PBEsol ΔSCF on r²SCAN+rVV10 geometries run on TiN(111), with a full layer of O in the places of the next N, and H on one O in three, surface O atom (bonded to 3 Ti, and to Ti of the adsorbate; level with the adsorbate-free surface's top heavy atom; one of 3 alike) beside the adsorbed product of the step O-H* + TiCl4 → O-TiCl3* + HCl, coverage 1.08 per nm² (remark: its lab check passed, but had no case like this; an idealized termination; the product may have lower forms) finished: O 1s binding energy (referenced to the Fermi level, calibrated to one measured line) = 530.68 eV
LAK on r²SCAN geometries run on gallium zinc oxide (amorphous, 1 Ga per 1 Zn), Zn atom (bonded to 4 O; 3.02 Å from the defect) at an O vacancy (charge 0; the missing O was bonded to 1 Ga and 3 Zn; nearest metals Zn at 1.6 Å, Ga at 1.6 Å, Zn at 1.8 Å, Ga at 3.0 Å and Zn at 3.0 Å) (remark: such values missed their lab check; a learned potential made the glass) finished: nuclear quadrupole coupling constant C_Q of ⁶⁷Zn = 24.0 MHz
r2SCAN run on amorphous mixed oxide of indium, gallium and zinc in the atomic proportions 4:2:3, O atom (bonded to 2 In and 1 Zn; 3.43 Å from the defect) at an O vacancy holding two H (charge 0; as two H on metals; the missing O was bonded to 1 In, 1 Ga and 2 Zn; nearest metals Ga at 1.6 Å, Zn at 1.9 Å, In at 2.5 Å, Zn at 2.7 Å and Zn at 3.4 Å) (remark: not checked against measurements; a learned potential made the glass; with the core hole its sign may differ) finished: initial-state chemical shift of the O 1s binding energy from its mean in the defect-free film = -0.48 eV, ΔE_B(O 1s, initial state) with respect to the same site in the defect-free cell = -0.19 eV
HSE06 run on 4H-CSi (#186), antisite carbon on the silicon sublattice complexed with chlorine on the carbon site, on the hexagonal site of C and the quasi-cubic site of Si, magnetic moment 0 μB at charge +3 and 1 μB at charge +2, metastable configuration at charge +2 (remark: such values missed their lab check) finished: emission linewidth at 0 K for electron capture by the +3 charge state = 0.40 eV, PL band width W(0 K) for hole capture by the +2 state = 0.44 eV
rev-vdW-DF2 run on CH2CH2I on CO-precovered Ir(111) (7.8 CO/nm²), cell cross-section 1.03 nm^2 (remark: the layer rearranges into a higher form than its reference, and a lower one may exist) finished: shortest C–Ir bond length between adsorbate and surface = 2.17 angstrom, shortest I–Ir bond length between adsorbate and surface = 2.74 angstrom, longest carbon-hydrogen bond length in the adsorbate = 1.11 angstrom, intramolecular C–C bond length of the adsorbed species = 1.49 angstrom, C–I bond distance in the adsorbate = 2.29 angstrom
detailed balance with unit sticking on r²SCAN+rVV10//rev-vdW-DF2 run on AlH2(N(CH3)2) adsorbed on Al-terminated D023-ZrAl3(110) (remark: the same calculation in rev-vdW-DF2 missed its lab check on binding energies) finished: log10(k_des/s⁻¹) at 200 °C = -10.7, log10(k_des/s⁻¹) at 300 °C = -5.7, log10(k_des/s⁻¹) at 400 °C = -2.3
rev-vdW-DF2 run on bare Ni(111), ordered monolayer of the phosphonic acid C8H19O3P (R-PO(OH)2 → RPO3* + H2, R = octyl), 4.81 molecules per nm², 1 per cell finished: total number of gauche linkages in the tails = 0 per cell, average number of molecule–surface bonds = 4 per molecule, average distance from the adsorbate's O to the surface Ni atoms it is bonded to = 1.99 angstrom
DD-r²SCAN run on 2H-AlN, nitrogen self-interstitial, net spin moment: 0 μB for charge +3, 1 μB for charge +2 (remark: such values missed their lab check) finished: vertical PL energy, conduction band electron captured by the defect at q = +3 = 4.39 eV, E_abs for hole photoemission to the valence band from q = +3 (vertical) = 2.26 eV
DD-PBE0 on HSE06 geometries run on beta-Ga2O3 (C2/m), Fe on Ga's site next to Zn on Ga's site, charge +1, spin 3/2, on the Ga site with 4 O at a mean 1.84 Å and the Ga site with 6 O at a mean 2.00 Å, about C1 symmetry, nucleus: Ga with 6 O at 1.91 to 2.16 Å, 3.09 Å from the atom with the most spin (remark: the ground state is unsure; the isotropic part lacks core polarization) finished: gallium-69 contact hyperfine constant = 9.14 MHz, anisotropic part (A∥ − a_iso)/2 of the ⁶⁹Ga hyperfine interaction = 1.56 MHz
rev-vdW-DF2 run on a 5-atom Ag cluster on monolayer 1T-SnS2, lowest form found, unreacted with the surface (remark: the same calculation in r2SCAN+rVV10 missed its lab check) finished: energy gain per atom on clustering of isolated adatoms (positive if clustering is favorable) = 0.19 eV, dissociation energy for loss of one atom as an isolated adatom = 0.22 eV, per-atom energy with the bulk metal as zero = 0.87 eV, per-atom atomization energy of the supported cluster, to free atoms and the bare surface = 1.90 eV, fragmentation energy, N → 3 + 2 atoms, both fragments adsorbed = 0.97 eV
ωB97M-V/SMD//B3LYP-D4 run on F⁻ attack, with NH4⁺, on the Si-Si bond of SiH2-Si in water, at an edge site of a ten-atom Si cluster capped with H that models a Si(100) surface, 1 M pre-complexed etchant, +3 explicit H2O, associative route (remark: this method missed its lab check) finished: relative Gibbs energy of the post-reaction complex (25 °C, separated reactants as zero) = -16.5 kJ mol⁻¹
one-shot HSE06 on r²SCAN+rVV10 orbitals and geometries run on free-standing (110) film of zinc blende GaN (F-43m) that is 10 cation layers thick, indexed using lattice parameters 4.5, 4.5 and 4.5 Å, 2×2 simulation cell, 6 H2O per 57 Å² added to each of the two surfaces (remark: not checked against measurements; some molecules are loosely bound and turn easily; sensitive to the arrangement of H; the k-mesh can miss a band edge) finished: energy from the valence band maximum to the vacuum level (average of both surfaces) = 5.79 eV, E_ea averaged over the two sides = 2.55 eV, theoretical energy gap (counting any surface states) = 3.23 eV
r2SCAN run on Ga7AlAs8 (F-43m), Rh on Al's site, an ordered alloy (remark: the spin is unsure; a lower state may be missing) finished: no. of unpaired electrons for defect charge +1 = 1, local magnetic moment on the Rh atom in charge state +1, within its PAW sphere = 0.45 μ_B
r2SCAN run on KTaO3 (Pm-3m), cubic perovskite structure, in shear on (001) along [110], other stresses relaxed (remark: past the first instability in r2SCAN) finished: shear component of the Cauchy stress at an imposed shear strain of 7% = 7.56 GPa, shear component of the Cauchy stress at an imposed shear strain of 10.5% = 11.4 GPa, shear component of the Cauchy stress at an imposed shear strain of 14% = 15.3 GPa, shear component of the Cauchy stress at an imposed shear strain of 17.5% = 19.3 GPa, shear component of the Cauchy stress at an imposed shear strain of 21% = 23.4 GPa, shear component of the Cauchy stress at an imposed shear strain of 24.5% = 27.3 GPa
r²SCAN ΔSCF on r²SCAN+rVV10 geometries run on a-Ta2O5 (4.7 OH/nm²), N atom (in C8H24N4Ta; bonded to 2 C and Ta; accepting an H bond from O; one of 4 alike) of the adsorbed product of the step O-H* + Ta(NMe2)5 → O-Ta(NMe2)4* + HNMe2, θ = 0.79 nm⁻² (remark: its lab check passed, but had no case like this; one small patch, and a learned potential made the glass; the surface is metastable, as it has a lower form; the product may have lower forms) finished: N 1s binding energy (referenced to the vacuum level of the adsorbate-free surface, calibrated to one measured line) = 402.28 eV
RPBE ΔSCF on r²SCAN+rVV10 geometries run on Cu(100) (clean surface), surface Cu atom (bonded to 8 Cu, and to F of the adsorbate; 0.1 Å above the adsorbate-free surface's top heavy atom; one of 4 alike) beside reacted F2 (split into 2 × F (on Cu)), θ = 0.99 nm⁻² (remark: its lab check passed, but had no case like this; other products may be lower) finished: Cu 2p3/2 binding energy (referenced to the Fermi level, calibrated to one measured line) = 932.17 eV, Cu 2p3/2 BE shift from the substrate signal = -0.64 eV
PBEsol run on lateral S diffusion within the coincidence-lattice interface of Rh(111) on Ti-terminated TiN(111), surface cell ratio 16:13, misorientation 13.9°, ε1 = -0.4% and ε2 = -0.4% in TiN (remark: the same calculation in r2SCAN missed its lab check; an idealized interface) finished: relative energy of substitutional S, referenced to the most stable S state there = 0.00 eV, energy of the S_Rh–V_Rh pair relative to the most stable S state there = 0.78 eV, energy penalty for S as an interstitial or interstitialcy relative to its most stable state there = 1.13 eV
DD-PBE0 on HSE06 geometries run on HfO4Si (#141), cobalt on the hafnium site, charge +1, spin 3, about C1 symmetry, nucleus: O with 1 Si at 1.62 Å, 1 Co at 2.03 Å and 1 Hf at 2.11 Å, 2.03 Å from the atom with the most spin (remark: a lower, rearranged state exists; the ground state is unsure) finished: isotropic ¹⁷O HFCC = -9.51 MHz, axial component of the ¹⁷O hyperfine tensor, (A∥ − A_iso)/2 = -4.56 MHz, nuclear quadrupole coupling constant of ¹⁷O = 4.01 MHz, Voronoi spin population of the atom = 0.142 electrons
HSE06 on r²SCAN geometries run on amorphous mixed oxide of indium, gallium and zinc in the atomic proportions 1:4:1, O atom (bonded to 1 In, 2 Ga and 1 Zn; 3.91 Å from the defect) at an O vacancy holding two H (charge 0; as two H on metals; the missing O was bonded to 1 In, 1 Ga and 1 Zn; nearest metals Ga at 1.7 Å, Zn at 2.1 Å, In at 2.3 Å, Ga at 3.3 Å and Ga at 3.7 Å) (remark: such values missed their lab check; a learned potential made the glass) finished: ¹⁷O NMR quadrupolar coupling parameter C_Q = 4.00 MHz
r²SCAN on r²SCAN+rVV10 geometries run on T-phase (P42/nmc) ZrO2 (110) film with 6 layers of metal ions and vacuum on both sides, Miller indices referred to a 3.6 × 3.6 × 5.2 Å cell, 2 H2O adsorbed per 26 Å² surface cell on each side (remark: the same calculation in r2SCAN+rVV10 missed its lab check; the bare film is only metastable) finished: average adsorption energy E_ads per H2O molecule, referenced to the clean slab (negative if favourable) = -1.758 eV
transition-state theory with Eckart tunneling on ωB97M-V//ωB97X-D3(BJ) run on abstraction reaction Sn(CH3)4 + H → Sn(CH2)(CH3)3 + H2 in the gas phase finished: log10 k at 100 °C (high-pressure limit, k in cm³ molecule⁻¹ s⁻¹) = -15.3, log10 k at 200 °C (high-pressure limit, k in cm³ molecule⁻¹ s⁻¹) = -14.2, log10 k at 300 °C (high-pressure limit, k in cm³ molecule⁻¹ s⁻¹) = -13.5, log10 k at 400 °C (high-pressure limit, k in cm³ molecule⁻¹ s⁻¹) = -12.9
r2SCAN run on Mg at a (11-21)[1-100] STGB in hcp Ru, replacing Ru, 4.77 solute atoms per nm² (remark: the solute changed the boundary's structure) finished: closest Mg-Ru approach = 2.50 angstrom, Bader charge on the magnesium solute = 1.59 e, expansion normal to the boundary relative to the clean boundary = 0.01 angstrom
LAK on r²SCAN geometries run on amorphous mixed oxide of indium, gallium and zinc in the atomic proportions 4:1:1, In atom (bonded to 6 O; 2.99 Å from the defect) at interstitial H (charge -1; as a hydroxyl; nearest metals In at 2.5 Å, In at 2.5 Å, Zn at 2.5 Å, In at 2.8 Å and In at 3.0 Å) (remark: such values missed their lab check, which had only other elements; a learned potential made the glass; metals trap two of the electrons, and in HSE06 such forms are almost never as stable as charge +1; includes a lasting rearrangement of the glass; the sign means little, as η is near 1) finished: ¹¹⁵In nuclear quadrupole coupling constant (C_Q) = -110 MHz
rev-vdW-DF2 on r²SCAN+rVV10 geometries run on glassy La2Si2O7, one Ne atom, lowest-energy site in one cell, centered 2.6 Å from the nearest atom of the pristine glass, shortest contact Ne–O 2.61 Å (remark: not checked against measurements; a learned potential made the glass; bonds of the glass change; counted from a lower form of the glass; a structure isn't fully relaxed) finished: solution energy E_sol (gas-phase reference, negative = bound) = 0.15 eV
LAK on r²SCAN geometries run on bulk SiGe (F-43m) in which Mn substitutes for 6.25% of the Ge (N_Mn = 1.5×10²¹ cm⁻³), chemically ordered alloy, periodic neutral impurities, r2SCAN lattice of the undoped host, spin-orbit coupling neglected (remark: not checked against measurements; its carriers are neither clearly free nor bound) finished: conduction valley offset ΔE_L from the band edge (undoped host) = 0.451 eV
r²SCAN ΔSCF on r²SCAN+rVV10 geometries run on bare Ge(100), with buckled dimers (p(2×2)), surface Ge atom (bonded to 3 Ge, and to Cl of the adsorbate; 0.6 Å below the adsorbate-free surface's top heavy atom) beside intact adsorbed BCl3, coverage 0.78 per nm² (remark: its lab check passed, but had no case like this; partly dissociated, with a bond stretched by over 18%; a 3p hole stands in for the 3d one; at best metastable, as a reacted form is lower) finished: Ge 3d5/2 binding energy (referenced to the vacuum level of the adsorbate-free surface, calibrated to one measured line) = 34.13 eV, Ge 3d5/2 BE shift from the substrate signal = 0.33 eV, Ge 3d5/2 CLS in the initial-state approximation, relative to the substrate peak = 0.25 eV, Ge 3d5/2 core-level shift from the substrate line (final-state part only) = 0.08 eV
PBEsol on HSE06 geometries run on MgO (Fm-3m), N on O's site next to N on O's site, charge +2, spin 1, about D2h symmetry finished: N↑ − N↓ summed over all Mg atoms = 0.22 electrons, N↑ − N↓ summed over all N atoms = 1.62 electrons, N↑ − N↓ summed over all O atoms = 0.17 electrons
HSE06 (relaxed in HSE06) run on an interstitial N2 molecule in amorphous In-Zn oxide (In:Zn = 1:3) (remark: a learned potential made the glass; not checked against measurements; a lower hop is often missed; one hop doesn't show how mobile it is; the sites that gave a value needn't be typical) finished: standard deviation across sites adjoining voids of the lowest barrier height ΔE‡ for one-step relocation of N2 (net charge 0) = 0.37 eV
r²SCAN+rVV10 run on short-circuited TiN(111)/wz-Al0.67Sc0.33N(0001)/TiN(111) heterostructure with each electrode terminated by its Ti plane, 8 cation planes thick, ordered alloy with zigzag chains of the rarer cation, rock-salt TiN strained to fit the film, abrupt single-domain model, with Nb in place of the metal of the electrode's first plane at its top interface, polarized away from the top interface, planes counted from the interface that the polarization points away from (remark: not checked against measurements; the electrode is strained by up to 5.6%) finished: out-of-plane polar cation–anion displacement δ_z in cation plane 7 = 0.53 angstrom, out-of-plane polar cation–anion displacement δ_z in cation plane 8 = 0.56 angstrom
RPBE run on (0001) twin boundary in WC-type TaN, tension ⊥ GB, T = 0 K, fixed lateral cell, 16-site bicrystal, min. width 2.9 Å, GB–GB distance 11 Å, E_cut 520 eV, ε vs. clean bicrystal length, tension > 0 finished: normal stress at 0% elongation = 0.1 GPa, normal stress at 3% elongation = 20.3 GPa, normal stress at 6% elongation = 37.4 GPa, normal stress at 9% elongation = 51.8 GPa, normal stress at 12% elongation = 63.8 GPa, normal stress at 15% elongation = 73.7 GPa
r²SCAN+rVV10 on rescaled r²SCAN geometries run on Si2Zr (#63), boron diffusing interstitially, resting state: B_Si + kicked-out Si (remark: not checked against measurements; an unconverged hop may be higher) finished: migration energy E_m within the (010) plane excluding ZPE = 1.23 eV, ZPE-corrected (010) in-plane migration barrier (ZPE from r2SCAN) = 1.22 eV
r2SCAN run on amorphous mixed oxide of indium, gallium and zinc in the atomic proportions 3:2:1, 24 Ga atoms, defect-free quenched configuration #7 (remark: not checked against measurements; a learned potential made the glass) finished: initial-state Ga 1s XPS shift (std. dev. over atoms) = 0.25 eV, lowest Ga 1s binding energy relative to the mean over Ga atoms (initial state) = -0.46 eV, most positive initial-state Ga 1s chemical shift from the average binding energy of these gallium atoms = 0.48 eV